aqueous In-O scission with H2O2 as the etching species (no O-O cleavage, In(OH)2(H2O)-OIn(OH)2(H2O) cluster for In2O3), 3 additional explicit water molecules, 1 M etchant, pathway in which the metal first binds the incoming group
functional: LC-ωPBE-D3(BJ)/SMD//B3LYP-D4
remark: this method missed its lab check; the change with temperature is unreliable; the metal has fewer neighbors than in many solids, so may react far more easily than its film; the metal may hold too few waters; ωB97M-V's barriers on metals are below measured ones; forms with a further bridge, which can be much lower, were left out
log10 of the Eyring rate per bond in s⁻¹ (80 °C, 1 mol/L of etchant): 6.9

•Si≡C3 defect near the interface of SiO2 on polar-face 4H-SiC in model 2, 0.7 Å into the 4H-SiC from interface 1, the Si face, (0001), of 4H-SiC against SiO2, total charge 0, reaction: Si• + H2 → Si-H + H
functional: r2SCAN+rVV10 + transition-state theory with a kT/h prefactor
remark: one path at one site in one model; the same calculation in HSE06 missed its lab check
log10 of the zero-point-corrected forward rate per second (at 125 °C): 7.6
log10 of the zero-point-corrected forward rate per second (at 400 °C): 10.0

NO on Ru(0001) in the presence of preadsorbed EtCp (1.9 ligands/nm²), slab area 1.59 × 10⁻¹⁴ cm² per cell
functional: r2SCAN+rVV10//rev-vdW-DF2
remark: the same calculation in rev-vdW-DF2 missed its lab check on clean surfaces; the clean surface's cell may differ in width
change in adsorption energy from the clean surface (positive if weaker): -0.10 eV

amorphous In-Ga-Zn oxide (In:Ga:Zn = 1:3:6), Zn atom (bonded to 4 O; 3.52 Å from the defect) at an O vacancy (charge 0; the missing O was bonded to 2 Ga and 2 Zn; nearest metals Ga at 1.4 Å, Ga at 1.6 Å, Zn at 2.1 Å, Zn at 2.5 Å and Zn at 3.3 Å)
functional: HSE06 on r2SCAN geometries
remark: such values missed their lab check; a learned potential made the glass
quadrupole coupling C_Q of ⁶⁷Zn: 22.3 MHz

atomic fluorine adsorbed on the Al–Sc-terminated (111) surface of Al3Sc, 1.1 F atoms per nm², energetically preferred site
functional: rev-vdW-DF2
height of F above the clean surface's top atoms: 1.24 Å
distance from F to the nearest Al: 1.84 Å
distance from F to the nearest Sc: 2.13 Å
Bader charge of F: -0.90 e

AlN (P63mc, #186), Mg substituting for Al at a c-type threading screw dislocation (TSD), b = [0001], u = [0001], lowest-energy core of those found, linear defect density 1/(10.0 Å)
functional: HSE06 on r2SCAN geometries
remark: not checked against measurements
most stable charge state (at the core, Fermi level at mid-gap): -1 e
most stable charge state (in the bulk, Fermi level at mid-gap): -1 e
transition level above the bulk valence band (0/-1, at the core): 2.07 eV
transition level above the bulk valence band (0/-1, in the bulk): 0.65 eV

aqueous-phase [Ti(C2O4)(OH)3(H2O)]−, octahedral, singlet, ligand bound by 2 carboxyl O; ligand, in any protonation state: oxalate
functional: ωB97M-V/SMD//B3LYP-D4 with 12 explicit outer waters
total intrinsic atomic orbital charge on the outer waters: -0.12 e

clean Si(111)-2×2 with adatoms, reaction GeH4(g) → GeH3* + H* (dissociative adsorption; GeH3 goes to the Si adatom and H to the Si rest atom) at an adatom and the nearest rest atom (bare Si and bare Si), 1.54 nm² cell
functional: transition-state theory on HSE06-D3(BJ)//r2SCAN+rVV10
remark: r2SCAN+rVV10 missed its lab check on barriers
log10 of the rate of crossing the barrier in s⁻¹ (from the gas at 1 Torr, per free site, 400 °C): 0.0
log10 of the rate of crossing the barrier in s⁻¹ (from the gas at 1 Torr, per free site, 600 °C): 1.0
log10 of the rate of crossing the barrier in s⁻¹ (from the gas at 1 Torr, per free site, 800 °C): 1.6
log10 of the rate of crossing the barrier in s⁻¹ (from the gas at 1 Torr, per free site, 1000 °C): 2.1
log10 of the rate constant of crossing the barrier in s⁻¹ (from the adsorbed state, 400 °C): 5.7
log10 of the rate constant of crossing the barrier in s⁻¹ (from the adsorbed state, 600 °C): 7.1

TiCpCl2 adsorbed on N/Ti-terminated TiN(100)
functional: optB88-vdW//rev-vdW-DF2
remark: the same calculation in rev-vdW-DF2 missed its lab check
formation energy (against Ti(s), CH4(g), HCl(g) and H2(g)): -0.35 eV

amorphous SiO2 with 4.1 OH per nm², reaction BuNH2 → C4H10N* + H* (by N-H scission, opening one of the surface's Si-O bonds; BuNH2 = butylamine), 1.45 nm² cell, gas at 10 Pa
functional: transition-state theory on rev-vdW-DF2//r2SCAN+rVV10
remark: this method missed its lab check on sticking probabilities; one patch of a glass that a learned potential made; the product can fall back, so it assumes a further step that takes 1 s; the slab has a lower form; with estimated vibrations
log10 of the net rate per site in s⁻¹, ignoring competing reactions (150 °C): -10.8
log10 of the net rate per site in s⁻¹, ignoring competing reactions (250 °C): -10.9
log10 of the net rate per site in s⁻¹, ignoring competing reactions (350 °C): -11.5
log10 of the net rate per site in s⁻¹, ignoring competing reactions (450 °C): -11.9

gaseous Co(SiH3)(CO)3⁺, doublet, cation of: tricarbonyl(silyl)cobalt
functional: ωB97X-D3(BJ)
largest C-Co-Si angle: 176 degrees

reaction Mo(C2H4)(CO)3(g) + e⁻ → Mo(CO)3⁺(g) + C2H4(g) + 2e⁻
functional: B2GP-PLYP-D3(BJ)//ωB97X-D3(BJ)
remark: not checked against measurements
thermochemical threshold energy at 0 K: 9.60 eV

Al(C2H5)Cl2(ads) → AlCl2(ads) + C2H5(ads) on Al3Ti(110) with Al termination
functional: r2SCAN+rVV10//rev-vdW-DF2
remark: the same calculation in rev-vdW-DF2 missed its lab check; the top lies below the separated reactants or products
activation barrier from the adsorbed reactant: 0.38 eV
energy of the transition state relative to the gas-phase reactant: -1.55 eV

La5Ru2 (C2/c, #15), r2SCAN-optimized geometry with lattice parameters b < c < a
functional: r2SCAN + Boltzmann transport with a constant mean free path
remark: this method missed its lab check; the bands' parts of the mean Hall coefficient nearly cancel, so unequal scattering could change even its sign
apparent carrier density from the size of the mean Hall coefficient at 295 K: 16.0 ×10²² cm⁻³
Hall mobility at 295 K per nm of mean free path: 0.133 cm²/(V s)

amorphous InGaZnO4 quenched at 270 K/ps, O atom (of a hydroxyl; neighbours Zn at 2.06 Å (which has 4 O), In at 2.11 Å (5 O), Zn at 2.26 Å (5 O); H at 0.978 Å; 0.98 Å from the defect) at interstitial H (charge +1; as a hydroxyl; nearest metals Zn at 2.2 Å, Ga at 2.4 Å, Zn at 2.6 Å, Zn at 2.7 Å and In at 2.7 Å)
functional: DFT (r2SCAN)
remark: not checked against measurements; a learned potential made the glass; without the cell's charged background, about 0.2 eV higher per unit of positive charge; with the core hole its sign may differ
initial-state O 1s binding-energy shift (relative to its element's mean in the defect-free film): 0.66 eV
initial-state O 1s binding-energy shift (relative to the same atom without the defect): 0.81 eV

a-In–Ga–Zn–O with cation ratio In:Ga:Zn = 2:1:2, In atom (neighbours O at 2.12, 2.14, 2.20 and 2.38 Å; H at 1.74 Å; nearest metal Zn at 3.10 Å; 1.74 Å from the defect) at an O vacancy holding one H (charge -1; as H on metal; the missing O was bonded to 3 In; nearest metals In at 2.1 Å, In at 2.1 Å, In at 2.2 Å, Ga at 3.3 Å and In at 3.3 Å)
functional: DFT (r2SCAN)
remark: not checked against measurements; a learned potential made the glass; metals trap two of the electrons, and in HSE06 such forms are almost never as stable as charge +1; without the cell's charged background, about 0.2 eV higher per unit of positive charge; with the core hole its sign may differ
initial-state In 1s binding-energy shift (relative to its element's mean in the defect-free film): 0.11 eV
initial-state In 1s binding-energy shift (relative to the same atom without the defect): 0.05 eV

CF3 on Rh(211)
functional: rev-vdW-DF2
net Bader charge on the adsorbate: -0.35 e
work function change on adsorption (one adsorbate per 1.07 nm²): 0.47 eV
highest harmonic wavenumber of the adsorbate: 1032 cm-1

amorphous In-Ga-Zn oxide (In:Ga:Zn = 2:1:1), O atom (bonded to 1 In and 3 Zn; 3.74 Å from the defect) at an O vacancy (charge 0; the missing O was bonded to 2 In and 1 Ga; nearest metals Ga at 1.6 Å, In at 1.7 Å, In at 2.2 Å, Zn at 3.8 Å and In at 3.9 Å)
functional: DFT (r2SCAN)
remark: not checked against measurements; a learned potential made the glass; with the core hole its sign may differ
initial-state O 1s binding-energy shift (relative to its element's mean in the defect-free film): 0.06 eV
initial-state O 1s binding-energy shift (relative to the same atom without the defect): 0.10 eV

gaseous AlMe2(O2CH), name: (formato)dimethylaluminium
functional: ωB97M-V//ωB97X-D3(BJ)
remark: not checked against measurements
vertical ionization energy: 9.95 eV
adiabatic ionization energy: 9.12 eV

Cl_O in amorphous In-Zn oxide (In:Zn = 2:1), charge -1, as a chloride ion, with two electrons trapped near it, with Cl bonded to In at 2.56 Å, In at 2.70 Å, In at 2.83 Å, In at 3.00 Å
functional: DFT (r2SCAN)
remark: a learned potential made the glass; in a larger cell the conduction band may take its electrons
highest harmonic wavenumber of the defect's atoms, with the host held: 244 cm-1
Bader charge of that Cl: -0.68 e

gas-phase reaction SiCl3N(C(CH3)(NCH(CH3)2))(CH(CH3)2) → SiCl3N(C(CH3)(NCH(CH3)2))(CHCH3) + CH3
functional: ωB97M(2)//PBE0-D3(BJ)
remark: not checked against measurements
reaction enthalpy at 298 K: 331.7 kJ/mol

NH* dissociation to H* and N* on the Al/Ni-terminated NiAl(110) surface
functional: rev-vdW-DF2
N-H distance in the transition state (breaking bond): 1.53 Å
magnitude of the transition state's imaginary frequency (rigid slab): 1174 cm-1
net Bader charge on the adsorbate in the transition state: -1.61 e
zero-point correction to the forward barrier: -0.18 eV

Al adatom on Al/Cu-terminated θ-CuAl2(101), most stable of the surface-atom displacements tried in the original surface cell
functional: DFT (r2SCAN)
remark: this method missed its lab check on pure metals' adatoms; this form of the face wouldn't be stable in equilibrium; the path runs obliquely to this direction
migration barrier (along [-1-11]): 0.69 eV
activation energy of diffusion, formation plus migration (along [-1-11], stoichiometric crystal at 300 °C): 1.31 eV
migration barrier (across [-1-11]): 0.69 eV
activation energy of diffusion, formation plus migration (across [-1-11], stoichiometric crystal at 300 °C): 1.31 eV

a-In–Ga–Zn–O with cation ratio In:Ga:Zn = 4:1:1, O atom (bonded to 3 In and 1 Zn; 3.67 Å from the defect) at an O vacancy holding one H (charge -1; as H on metal; the missing O was bonded to 1 In and 2 Ga; nearest metals Zn at 1.7 Å, In at 1.8 Å, In at 2.3 Å, In at 2.4 Å and Ga at 3.5 Å)
functional: LAK on r2SCAN geometries
remark: such values missed their lab check; a learned potential made the glass; metals trap two of the electrons, and in HSE06 such forms are almost never as stable as charge +1
quadrupole coupling C_Q of ¹⁷O: 1.97 MHz

Cu2O (Pn-3m, #224), complex of H at an interstitial site and H at an interstitial site (H_i–H_i), charge 0, C1 symmetry, local vibrational mode: the 2nd highest of 6 found about its light atoms, mainly a stretch of Cu-H
functional: DFT (r2SCAN)
remark: the structure may be metastable in r2SCAN; the defect has a further local mode, which wasn't calculated; rough, as the stretch pulls hard on its neighbours
harmonic wavenumber: 1500 cm-1
harmonic wavenumber (D in place of H at both of the defect's H): 1070 cm-1

ZB Zn0.67Mg0.33O containing gallium dopants on 12.5% of cation sites and compensating cation vacancies at a site fraction of 6.25%, σ = 0, single SQS configuration, Zn23Mg16Ga6O48
functional: r2SCAN+rVV10
effective coordination number of Zn: 3.9
mean bond length of Zn: 1.964 Å
effective coordination number of Mg: 3.9
mean bond length of Mg: 1.959 Å
effective coordination number of Ga: 3.9
mean bond length of Ga: 1.856 Å

reaction TiCpCl3* + SiCl3* → TiCpCl2* + SiCl4* on Si-terminated TiSi(210) (axes b < c < a)
functional: optB88-vdW//rev-vdW-DF2
remark: the same calculation in rev-vdW-DF2 missed its lab check; the top lies below the separated reactants or products
activation barrier from the separately adsorbed reactants: 1.06 eV

polar Pca2₁ phase of HfO2 with 6.25 cat.% Mg and compensating vacancies on 3.12% of O sites, σ = 0, single SQS configuration, Hf30Mg2O62
functional: hybrid DFT (HSE06)
remark: not checked against measurements
Hill bulk modulus: 210 GPa
Hill shear modulus: 104 GPa

gaseous GaCl(OiPr), name: chloro(isopropoxo)gallium
functional: r2SCAN-D4//ωB97X-D3(BJ)
remark: not checked against measurements
vertical ionization energy: 8.42 eV
vertical electron affinity: 1.78 eV
adiabatic electron affinity: 2.57 eV
anion vertical detachment energy: 3.17 eV

cleavage of chlorine from surface-bound RuCl2(CO)3, with RuCl(CO)3 and Cl both staying adsorbed, on RuAl(100) terminated by aluminum
functional: r2SCAN+rVV10//rev-vdW-DF2
remark: this method puts whole depositions too far uphill
reaction energy (each species adsorbed separately): -0.70 eV

Y3Pd2 (R-3, #148), cell and coordinates from the r²SCAN meta-GGA
functional: HSE06 + Boltzmann transport with a constant relaxation time
remark: the same calculation in r2SCAN missed its lab check on Hall coefficients for a constant mean free path; a lower, magnetic state may exist
ordinary weak-field Hall coefficient at 295 K (negative if electron-like) (field along a): -3.27 ×10⁻¹⁰ m³/C
ordinary weak-field Hall coefficient at 295 K (negative if electron-like) (field along c): -0.849 ×10⁻¹⁰ m³/C
ordinary weak-field Hall coefficient at 295 K (negative if electron-like) (averaged over directions): -2.46 ×10⁻¹⁰ m³/C

amorphous Ga-Zn oxide (Ga:Zn = 5:1), O atom (bonded to 2 Ga and 1 Zn; 3.55 Å from the defect) at interstitial H (charge -1; as H on metal; nearest metals Ga at 1.5 Å, Ga at 1.8 Å, Ga at 3.0 Å, Ga at 3.1 Å and Ga at 3.2 Å)
functional: DFT (r2SCAN)
remark: not checked against measurements; a learned potential made the glass; usually not the lowest form at this charge; without the cell's charged background, about 0.2 eV higher per unit of positive charge; with the core hole its sign may differ
initial-state O 1s binding-energy shift (relative to its element's mean in the defect-free film): -0.51 eV
initial-state O 1s binding-energy shift (relative to the same atom without the defect): -0.30 eV